According to HSE06+D3, ScGaCl6 (C2) has a ⟨d⟩ from the Sc site to its 6 NNs of 2.490 Å.